## indium (In) in I4/mmm, tetragonal, body-centred tetragonal structure, in shear on (011) along [100], other stresses relaxed
DFT (r2SCAN) results
remark: this method missed its lab check; in r2SCAN the structure is unstable, or nearly so, even before it's strained; so low a stress is rough, and there may be a later peak; the functionals may not fail in the same way; earlier instabilities weren't tested; the crystal gives way abruptly
theoretical shear strength at the first true-stress peak: 0.29 GPa

## acid dissociation [Sr(C5H7O2)(H2O)6]⁺ ⇌ [Sr(C5H7O2)(OH)(H2O)5] + H⁺ in water, ligand, in any protonation state: acetylacetonate
ωB97M-V/SMD//B3LYP-D4 with 12 explicit outer waters results
remark: this method missed its lab check; the method's mean absolute error on like measurements is 1.6 log units
ionisation constant pKa at 25 °C: 14.5
standard reaction free energy ΔG° at 25 °C: 82.7 kJ mol⁻¹

## RhH(PF3)4/H2 thermal ALD process for Rh on Rh(111), doses: 10 Pa for 2 s then 100 Pa for 10 s, with 5 s purges
a mean-field microkinetic model on r2SCAN+rVV10//rev-vdW-DF2 (worse than guessing on published processes) results
remark: this model missed its lab check; the slab's lower magnetic state isn't used; unlimited, CVD-like growth from an endless supply of gas, with solid Rh2P favoured; the precursor alone deposits more if its residues can form a compound; not yet steady
net Rh deposition per ALD cycle at 200 °C: 0.33 atoms/nm²

## the gas-phase protolysis Ga(CH3)2F + HF → Ga(CH3)F2 + CH4
transition-state theory with Eckart tunneling on ωB97M-V//ωB97X-D3(BJ) results
remark: this method missed its lab check on rates
log10(k_∞/cm³ molecule⁻¹ s⁻¹) at 100 °C: -17.2
log10(k_∞/cm³ molecule⁻¹ s⁻¹) at 200 °C: -16.4
log10(k_∞/cm³ molecule⁻¹ s⁻¹) at 300 °C: -15.8
log10(k_∞/cm³ molecule⁻¹ s⁻¹) at 400 °C: -15.3

## bond scission SiH2Cl2* → SiH2Cl* + Cl* on Ru/Si-terminated CsCl-structure RuSi(110) bearing 16.5 Ru per nm², A = 0.97 nm²
optB88-vdW//rev-vdW-DF2 results
remark: the same calculation in rev-vdW-DF2 missed its lab check on clean surfaces' barriers; the surface itself rearranges; the program warned about an electronic state; an adsorbed state may be short-lived; a lower path, on which other bonds change too, may exist; the path may rise further; only an estimate, as no saddle converged
activation barrier for the back reaction starting from separately adsorbed products: 2.57 eV

## the reaction H2* → 2 H* on Al-terminated Al3Ta(110) precovered with 15.8 Ta per nm², 1.4 nm² cell
r2SCAN+rVV10//rev-vdW-DF2 results
remark: not checked against measurements; an adsorbed state may be short-lived; it may split as it lands
Δ_rE for separately adsorbed species: -2.07 eV

## O-doped 2H-MoS2 (P63/mmc) with 2.08% of S sites substituted (7.7×10²⁰ cm⁻³), neutral dopants periodically arranged in the layered bulk, cell fixed to the undoped r2SCAN+rVV10 one, spin-orbit interaction omitted
LAK on r2SCAN+rVV10 geometries results
remark: the same calculation in HSE06 missed its lab check; other states lie between the host-like edges
calculated change in E_g with doping (host-like valence edge to host-like conduction edge): 0.011 eV

## [Ru(C5H7O2)2(H2O)2]⁺(aq), octahedral, doublet, ligand bound by 4 carbonyl O; ligand, in any protonation state: acetylacetonate
ωB97M-V/SMD//B3LYP-D4 with no outer waters results
HOMO energy: -8.803 eV
LUMO energy (may be a diffuse state): -0.859 eV
gas-to-solution transfer energy (continuum solvent model): -245.8 kJ mol⁻¹
total dipole moment (COM origin): 6.00 D